Relaxed structures from a DFT study of these cases:
- MoO2Cl2 adsorbed on a full inhibitor layer of 1-octanethiol (bound by OctSH → C8H17S* + ½ H2; 5.9 per nm²) on bare Mo(110)
- the reaction MoO2Cl2 → MoO2Cl* + Cl* at a full inhibitor layer of 1-octanethiol (bound by OctSH → C8H17S* + ½ H2; 5.9 per nm²) on bare Mo(110)
- the reaction MoO2Cl2 → MoO2Cl2* (between the inhibitors) at a full inhibitor layer of 1-octanethiol (bound by OctSH → C8H17S* + ½ H2; 5.9 per nm²) on bare Mo(110)
- the reaction [C8H17S]* + MoO2Cl2 → Cl* + [C8H17S]MoO2Cl* at a full inhibitor layer of 1-octanethiol (bound by OctSH → C8H17S* + ½ H2; 5.9 per nm²) on bare Mo(110)
- MoO2Cl2 adsorbed on a full inhibitor layer of 1-octanethiol (bound by OctSH → C8H17S* + ½ H2; 5.9 per nm²), less one molecule per cell, on bare Mo(110)
- the reaction MoO2Cl2 → MoO2Cl2* (between the inhibitors) at a full inhibitor layer of 1-octanethiol (bound by OctSH → C8H17S* + ½ H2; 5.9 per nm²), less one molecule per cell, on bare Mo(110)
- the reaction MoO2Cl2 → MoOCl2* + O* at a full inhibitor layer of 1-octanethiol (bound by OctSH → C8H17S* + ½ H2; 5.9 per nm²), less one molecule per cell, on bare Mo(110)
- the reaction [C8H17S]* + MoO2Cl2 → Cl* + [C8H17S]MoO2Cl at a full inhibitor layer of 1-octanethiol (bound by OctSH → C8H17S* + ½ H2; 5.9 per nm²), less one molecule per cell, on bare Mo(110)

They can include metastable forms and reference structures, such as a clean host or a free molecule. Learned potentials proposed many of the starting structures, and made any amorphous part.

A slab (C64Cl2H136Mo89O2S8), relaxed in r2SCAN+rVV10 with the first 44 atoms held:
301
Lattice="12.9631 0 0 -6.1003 11.8623 0 0 0 35" pbc="T T F"
Mo 6.482 0 6
Mo 9.15 0.539 6
Mo 11.819 1.078 6
Mo 1.525 1.618 6
Mo 4.194 2.157 6
Mo 6.863 2.696 6
Mo 9.532 3.235 6
Mo -0.762 3.774 6
Mo 1.906 4.314 6
Mo 4.575 4.853 6
Mo 7.244 5.392 6
Mo -3.05 5.931 6
Mo -0.381 6.47 6
Mo 2.288 7.01 6
Mo 4.957 7.549 6
Mo 7.625 8.088 6
Mo -2.669 8.627 6
Mo 0 9.166 6
Mo 2.669 9.706 6
Mo 5.338 10.245 6
Mo -4.957 10.784 6
Mo -2.288 11.323 6
Mo 0 0 8.223
Mo 2.669 0.539 8.223
Mo 5.338 1.078 8.223
Mo 8.007 1.618 8.223
Mo 10.676 2.157 8.223
Mo 0.381 2.696 8.223
Mo 3.05 3.235 8.223
Mo 5.719 3.774 8.223
Mo 8.388 4.314 8.223
Mo -1.906 4.853 8.223
Mo 0.763 5.392 8.223
Mo 3.431 5.931 8.223
Mo 6.1 6.47 8.223
Mo 8.769 7.01 8.223
Mo -1.525 7.549 8.223
Mo 1.144 8.088 8.223
Mo 3.813 8.627 8.223
Mo 6.482 9.166 8.223
Mo -3.813 9.706 8.223
Mo -1.144 10.245 8.223
Mo 1.525 10.784 8.223
Mo 4.194 11.323 8.223
Mo 9.156 0.537 10.426
Mo 4.177 2.14 10.446
Mo 6.845 2.72 10.416
Mo 9.559 3.236 10.444
Mo 1.902 4.334 10.43
Mo -0.389 6.454 10.426
Mo 4.95 7.56 10.429
Mo -2.689 8.646 10.43
Mo 2.653 9.717 10.428
Mo 5.353 10.241 10.425
Mo -2.29 11.324 10.43
Mo 0.386 11.832 10.44
Mo 11.82 1.097 10.472
Mo 1.523 1.612 10.453
Mo -0.763 3.789 10.524
Mo 4.598 4.86 10.487
Mo 7.245 5.385 10.468
Mo -3.053 5.952 10.452
Mo 2.289 6.999 10.457
Mo 7.608 8.081 10.457
Mo 0.014 9.158 10.47
Mo -4.947 10.834 10.457
Mo 5.38 1.085 12.533
Mo 7.991 1.616 12.527
Mo 3.01 3.207 12.533
Mo 0.403 2.71 12.626
Mo 8.412 4.313 12.593
Mo 3.437 5.968 12.637
Mo -1.558 7.589 12.608
Mo 1.185 8.164 12.588
Mo 3.831 8.606 12.568
Mo 6.511 9.186 12.628
Mo -3.867 9.704 12.557
Mo 4.235 11.292 12.558
Mo 6.86 11.834 12.639
Mo 10.584 2.062 12.727
Mo 5.65 3.708 12.741
Mo -1.894 4.786 12.737
Mo 0.869 5.453 12.728
Mo 6.108 6.452 12.725
Mo 8.764 6.972 12.733
Mo -1.108 10.263 12.72
Mo 1.565 10.849 12.727
Mo 2.684 0.542 12.94
O -2.699 10.624 14.061
S 9.17 0.606 14.354
S 4.262 2.233 14.357
S -1.18 3.2 14.442
S 6.961 4.895 14.387
Cl -0.805 6.209 14.48
S 5.223 8.163 14.471
S 0.419 9.725 14.526
Mo -2.848 8.624 14.586
S 2.336 5.274 14.7
O 8.963 7.199 14.707
S 1.024 0.702 14.764
H -4.864 10.272 15.423
H 2.417 7.555 15.573
H 5.325 10.17 15.738
H 0.47 11.692 15.862
H 9.023 2.256 16.019
H 6.947 6.517 16.045
C 2.164 6.585 16.009
C -4.937 11.204 15.998
C 9.029 1.169 16.128
C 4.121 2.695 16.137
H 3.984 3.777 16.088
C 6.966 5.435 16.142
C 5.128 9.143 16.056
C 0.241 10.656 16.113
C -1.344 3.632 16.237
H -1.596 4.693 16.24
H 1.115 6.608 16.319
H 9.082 5.253 16.377
H 4.079 9.065 16.355
H -0.817 10.577 16.368
H 8.035 0.862 16.455
H 3.179 2.252 16.467
H 0.793 3.703 16.507
H 7.062 11.201 16.51
H -2.898 11.689 16.475
H 6.229 2.625 16.552
H 10.76 3.084 16.614
H 6.026 5.088 16.575
H 11.092 0.917 16.703
H 4.115 6.231 16.811
H 7.095 8.699 16.794
C 8.177 5.018 16.946
Cl -2.067 8.384 16.908
H 2.159 10.173 16.944
C 5.287 2.326 17.027
C -3.798 11.337 16.994
C 10.092 0.693 17.096
C -0.095 3.372 17.06
H 8.166 3.94 17.141
H 5.332 1.241 17.169
H 0.029 2.297 17.225
C 3.075 6.194 17.158
C 6.059 8.678 17.152
C 1.1 10.083 17.216
H 3.938 11.469 17.209
H 0.884 9.014 17.312
H -3.553 10.325 17.33
H 2.877 5.148 17.421
H 5.837 7.639 17.409
H 2.009 1.384 18.004
H 8.239 6.87 18.01
C 2.042 0.314 18.238
H 5.093 4.115 18.207
H -0.185 5.197 18.198
H 3.129 8.092 18.19
H 6.067 10.585 18.166
H 9.875 2.457 18.32
C 8.162 5.805 18.254
H 7.044 0.002 18.412
C 5.124 3.032 18.373
C -0.205 4.116 18.391
C 2.922 7.04 18.414
C 5.928 9.527 18.412
C 9.878 1.368 18.454
C 0.836 10.781 18.546
H 1.054 0.063 18.647
H 7.188 5.665 18.745
H 8.877 1.116 18.822
H 4.144 2.772 18.794
H -1.188 3.914 18.834
H -2.726 5.662 18.782
H 1.878 7.004 18.752
H 4.905 9.441 18.803
H -0.209 10.61 18.833
H 4.091 0.295 18.9
H 7.191 2.948 18.98
H 1.863 3.9 18.987
H 11.916 1.187 19.135
H 7.942 9.226 19.097
C 9.264 5.455 19.24
H 4.882 6.593 19.181
C 3.102 0.042 19.303
H 2.803 10.424 19.333
C 6.203 2.721 19.4
C 0.862 3.752 19.415
C 10.903 1.009 19.521
H 9.237 4.381 19.469
C 3.841 6.562 19.532
C 6.922 9.127 19.493
H -2.968 10.824 19.497
H 6.2 1.648 19.621
H 0.787 2.683 19.647
H 3.63 5.506 19.744
H 6.794 8.064 19.73
C 1.761 10.321 19.664
H 4.744 11.8 19.741
H 1.606 9.253 19.849
H 9.171 7.324 20.286
H 2.9 1.866 20.431
H 6.013 4.581 20.462
H 0.839 5.627 20.477
C 9.123 6.256 20.528
H 6.917 11.012 20.528
C 2.89 0.786 20.613
H 10.787 2.874 20.584
H 3.907 8.427 20.601
C 6.007 3.508 20.689
C 0.723 4.558 20.702
H 7.797 0.306 20.757
C 10.702 1.803 20.806
C 3.724 7.368 20.817
C 6.787 9.95 20.766
H 8.12 6.085 20.946
H 1.89 0.556 21.004
C 1.573 11.097 20.961
H 5.008 3.292 21.092
H -0.3 4.441 21.079
H 9.677 1.652 21.167
H -1.8 6.159 21.2
H 2.692 7.313 21.187
H 5.763 9.852 21.153
H 4.93 0.699 21.288
H 0.543 10.974 21.317
H 8.051 3.439 21.359
H 2.729 4.263 21.439
H -0.253 1.555 21.541
H 5.711 6.978 21.54
H -4.166 9.667 21.468
C -2.8 5.939 21.592
C 3.932 0.452 21.674
H 3.571 10.767 21.687
C 7.052 3.216 21.756
C 1.697 4.16 21.801
H 10.148 4.864 21.812
C 11.683 1.442 21.913
C 4.679 6.909 21.911
C 7.775 9.553 21.853
H -2.161 11.231 21.855
H 7.049 2.143 21.987
H 1.565 3.097 22.033
H 4.509 5.846 22.123
H 7.658 8.487 22.08
C 2.541 10.687 22.062
H 11.571 0.381 22.167
H 2.392 9.629 22.306
H -3.01 7.792 22.65
H 3.699 2.266 22.795
H 6.835 5.08 22.793
H 1.628 6.042 22.837
H -1.352 3.344 22.903
C -3.022 6.722 22.88
H -5.249 11.432 22.887
C 3.712 1.188 22.989
C 6.832 4.012 23.035
H 4.693 8.777 22.964
H 8.646 0.718 23.069
C 1.524 4.976 23.076
C 7.624 10.368 23.13
C 11.508 2.285 23.169
C 4.553 7.716 23.196
H 8.935 6.507 23.26
C 2.405 11.525 23.326
H 2.719 0.939 23.38
H 5.83 3.793 23.425
H 0.499 4.848 23.442
H 10.486 2.165 23.544
H 6.608 10.234 23.523
H -0.987 6.682 23.618
H 3.529 7.624 23.579
H 5.762 1.171 23.683
H 8.879 3.954 23.739
H 1.381 11.439 23.705
H 3.539 4.71 23.837
H -3.304 10.13 23.835
H 0.567 2.044 23.912
H 6.572 7.387 23.917
C 4.771 0.879 24.037
C -1.992 6.426 23.959
C 7.874 3.731 24.107
H 4.42 11.206 24.058
C 2.506 4.6 24.177
H -1.99 5.364 24.224
C -4.325 10.003 24.204
C -0.461 1.939 24.269
C 5.542 7.299 24.276
H -1.297 11.672 24.262
H 7.858 2.679 24.406
C 3.391 11.131 24.418
H 2.372 3.561 24.486
H -4.434 8.96 24.512
H 12.376 0.906 24.604
H 5.386 6.26 24.578
H 3.23 10.1 24.741
H -2.19 6.994 24.871
H 4.581 1.411 24.971
H 7.706 4.335 25.001
H -0.579 2.59 25.137
H 2.379 5.229 25.06
H -4.437 10.628 25.092
H 5.448 7.924 25.167
H 3.299 11.776 25.295

A slab (C56ClH119Mo88S7), relaxed in r2SCAN+rVV10 with the first 44 atoms held:
271
Lattice="12.9631 0 0 -6.1003 11.8623 0 0 0 35" pbc="T T F"
Mo 6.482 0 6
Mo 9.15 0.539 6
Mo 11.819 1.078 6
Mo 1.525 1.618 6
Mo 4.194 2.157 6
Mo 6.863 2.696 6
Mo 9.532 3.235 6
Mo -0.762 3.774 6
Mo 1.906 4.314 6
Mo 4.575 4.853 6
Mo 7.244 5.392 6
Mo -3.05 5.931 6
Mo -0.381 6.47 6
Mo 2.288 7.01 6
Mo 4.957 7.549 6
Mo 7.625 8.088 6
Mo -2.669 8.627 6
Mo 0 9.166 6
Mo 2.669 9.706 6
Mo 5.338 10.245 6
Mo -4.957 10.784 6
Mo -2.288 11.323 6
Mo 0 0 8.223
Mo 2.669 0.539 8.223
Mo 5.338 1.078 8.223
Mo 8.007 1.618 8.223
Mo 10.676 2.157 8.223
Mo 0.381 2.696 8.223
Mo 3.05 3.235 8.223
Mo 5.719 3.774 8.223
Mo 8.388 4.314 8.223
Mo -1.906 4.853 8.223
Mo 0.763 5.392 8.223
Mo 3.431 5.931 8.223
Mo 6.1 6.47 8.223
Mo 8.769 7.01 8.223
Mo -1.525 7.549 8.223
Mo 1.144 8.088 8.223
Mo 3.813 8.627 8.223
Mo 6.482 9.166 8.223
Mo -3.813 9.706 8.223
Mo -1.144 10.245 8.223
Mo 1.525 10.784 8.223
Mo 4.194 11.323 8.223
Mo 9.163 0.543 10.444
Mo 1.535 1.592 10.448
Mo 4.185 2.155 10.443
Mo 6.834 2.714 10.423
Mo 1.873 4.346 10.418
Mo 9.886 5.95 10.448
Mo 4.946 7.555 10.429
Mo 2.657 9.719 10.43
Mo 5.358 10.23 10.438
Mo -2.257 11.326 10.45
Mo 0.409 11.847 10.43
Mo 11.82 1.074 10.463
Mo 9.567 3.222 10.461
Mo -0.773 3.768 10.473
Mo 4.586 4.865 10.486
Mo 7.232 5.378 10.457
Mo -0.43 6.474 10.471
Mo 2.275 7.011 10.454
Mo 7.608 8.075 10.463
Mo -2.68 8.632 10.473
Mo 0.016 9.169 10.461
Mo -4.933 10.793 10.481
Mo 7.99 1.607 12.548
Mo 2.992 3.242 12.527
Mo 5.353 1.013 12.576
Mo 0.367 2.712 12.574
Mo 8.358 4.261 12.566
Mo 8.82 6.997 12.6
Mo -1.465 7.616 12.624
Mo 1.152 8.129 12.588
Mo 3.801 8.589 12.584
Mo 6.524 9.162 12.625
Mo -3.78 9.717 12.567
Mo -1.123 10.256 12.595
Mo 4.262 11.293 12.567
Mo 5.648 3.705 12.747
Mo -1.915 4.864 12.736
Mo 0.798 5.428 12.657
Mo 3.397 5.959 12.656
Mo 6.115 6.444 12.706
Mo 1.545 10.771 12.661
Mo -6.066 11.81 12.671
Mo 2.655 0.567 12.771
Mo 10.607 2.089 12.77
S 4.239 2.268 14.312
S 9.146 0.553 14.357
S -1.069 3.356 14.408
S 6.959 4.923 14.381
S 5.22 8.158 14.464
Cl -2.574 6.61 14.615
S 2.111 5.416 14.707
S 1.291 0.255 14.803
H -4.352 9.725 14.964
H 2.29 7.707 15.548
C -4.465 10.541 15.7
H 5.46 10.133 15.784
C 1.974 6.756 15.988
H 8.799 2.052 16.141
C 4.057 2.607 16.108
H 3.868 3.684 16.145
C 5.155 9.12 16.06
H -2.401 10.984 16.116
C 8.923 0.967 16.16
C -1.155 3.725 16.217
C 6.898 5.312 16.177
H 6.848 6.397 16.183
H -1.207 4.816 16.263
H 0.917 6.829 16.261
H 4.094 9.136 16.324
H 7.584 10.321 16.255
H 7.969 0.513 16.44
H 3.139 2.089 16.399
H 9.015 5.053 16.382
H 6.172 2.566 16.466
H 0.957 3.489 16.49
H 11.016 0.834 16.641
H 10.857 3.32 16.571
H 5.956 4.917 16.563
C -3.277 10.59 16.648
H 3.886 6.302 16.827
H 7.033 8.41 16.805
C 5.253 2.207 16.943
H -3.027 9.552 16.909
H 5.335 1.115 16.986
H 0.021 2.109 17.039
C 0.032 3.204 17.004
C 8.108 4.838 16.954
C 10.052 0.547 17.08
H 8.072 3.754 17.101
C 2.841 6.328 17.162
C 6.003 8.529 17.161
H 3.965 11.32 17.177
H 2.584 5.293 17.422
H 5.642 7.528 17.411
H 2.514 0.582 17.729
C -3.529 11.37 17.938
H 8.187 6.64 18.101
H 2.981 8.221 18.208
H 6.252 10.421 18.161
H 9.893 2.281 18.341
C 5.118 2.794 18.345
H 5.017 3.885 18.267
H 0.051 4.895 18.326
C 8.155 5.562 18.295
H -4.513 11.094 18.34
C 0.001 3.8 18.407
C 2.726 7.176 18.424
C 5.999 9.385 18.419
C 9.883 1.189 18.457
H -2.693 5.385 18.649
H -1.481 11.368 18.617
H 4.177 2.445 18.788
H 7.215 2.785 18.841
H 7.219 5.381 18.841
H 1.685 7.181 18.771
H 4.984 9.416 18.832
H 8.891 0.94 18.853
H 2.089 3.52 18.869
H -0.966 3.58 18.877
C -2.472 11.101 19.005
H 11.941 0.967 19.064
H 7.988 8.905 19.073
C 9.332 5.194 19.184
H 4.672 6.648 19.176
H -2.434 10.02 19.2
C 6.265 2.473 19.291
C 1.113 3.326 19.333
H 6.336 1.387 19.433
H 9.314 4.119 19.401
C 10.94 0.788 19.479
H 1.05 2.238 19.467
C 3.632 6.64 19.529
C 6.967 8.876 19.477
H 3.39 5.583 19.708
H 6.759 7.821 19.691
H 4.776 11.573 19.666
H 3.387 1.053 20.146
H -3.626 7.052 20.256
C -2.714 11.833 20.32
H 5.99 4.242 20.481
H 1.124 5.105 20.537
C 9.311 5.981 20.487
H 7.082 10.737 20.541
H 10.871 2.614 20.612
C 6.094 3.16 20.639
C 1.036 4.02 20.687
H 3.736 8.466 20.669
H -3.718 11.592 20.694
C 10.796 1.535 20.799
C 3.55 7.399 20.846
C 6.912 9.677 20.767
H -1.554 5.815 20.944
H 8.351 5.807 20.993
H -0.677 11.703 21.007
H 5.148 2.834 21.088
H 0.038 3.86 21.112
H 9.788 1.37 21.2
H 8.175 3.245 21.183
H 2.529 7.332 21.244
H 5.897 9.619 21.184
H 3.086 3.72 21.273
H -0.129 1.246 21.437
C -2.517 5.649 21.443
H -4.034 9.302 21.407
C -1.684 11.498 21.393
H 5.558 6.967 21.486
C 7.227 2.908 21.622
H -1.711 10.419 21.6
C 2.083 3.57 21.694
H 10.415 4.58 21.692
H 7.337 1.827 21.786
C 7.914 9.219 21.817
C 11.823 1.137 21.852
H 1.987 2.489 21.864
C 4.538 6.881 21.885
H 4.37 5.808 22.044
H 7.764 8.153 22.029
H 11.707 0.073 22.09
H 4.235 1.479 22.481
H -2.533 7.533 22.468
C 4.217 0.405 22.693
C -2.575 6.47 22.725
H 6.864 4.679 22.778
H 2.071 5.384 22.839
H -1.125 3.016 22.887
H -5.008 11.08 22.877
C 7.013 3.607 22.957
C 1.974 4.307 23.023
H 3.216 0.196 23.089
C 11.714 1.955 23.132
H 4.598 8.683 23.052
C -5.138 10.018 23.109
H 9.412 6.316 23.203
C 4.462 7.608 23.221
H -0.481 6.284 23.251
H 6.271 0.304 23.38
H 6.081 3.241 23.405
H 0.97 4.16 23.433
H 10.701 1.856 23.536
H 9.102 3.766 23.514
H 6.813 9.923 23.521
H 3.454 7.493 23.638
C 5.266 0.078 23.747
H 4.026 4.018 23.654
C -1.463 6.134 23.707
H 0.786 1.616 23.802
H 6.508 7.225 23.828
H -3.1 9.678 23.764
C 8.16 3.404 23.935
C 3.015 3.867 24.041
H -1.522 5.089 24.024
H -0.856 10.879 24.009
C -0.234 1.553 24.193
H 8.291 2.344 24.168
C 5.494 7.111 24.224
C -4.118 9.591 24.154
H 2.911 2.804 24.277
H 5.346 6.051 24.446
H -4.267 8.549 24.448
H 12.568 0.523 24.521
H -1.516 6.756 24.603
H 5.109 0.65 24.663
H 7.989 3.933 24.874
H 2.929 4.426 24.975
H -0.293 2.198 25.072
H -4.182 10.206 25.054
H 5.442 7.661 25.165

A molecule (C8ClH17MoO2S), relaxed in r2SCAN+rVV10:
30
C8ClH17MoO2S
C -0.26 3.056 -0.323
C -1.345 2.69 0.683
C -1.599 1.188 0.79
C -0.393 0.396 1.286
C -0.706 -1.068 1.594
C -1.249 -1.868 0.408
C -0.368 -1.848 -0.843
C 1.012 -2.422 -0.578
S 2.015 -2.563 -2.12
H -0.486 2.643 -1.309
H 0.716 2.669 -0.029
H -0.169 4.138 -0.428
H -1.077 3.079 1.672
H -2.28 3.186 0.403
H -1.912 0.814 -0.192
H -2.442 1.011 1.468
H -0.009 0.869 2.197
H 0.417 0.459 0.552
H -1.445 -1.113 2.402
H 0.192 -1.554 1.989
H -1.404 -2.907 0.72
H -2.235 -1.487 0.131
H -0.849 -2.428 -1.635
H -0.263 -0.827 -1.22
H 0.957 -3.446 -0.2
H 1.565 -1.837 0.158
Mo 3.119 -0.561 -2.003
O 2.001 0.611 -1.52
O 3.681 -0.22 -3.551
Cl 4.819 -0.664 -0.504
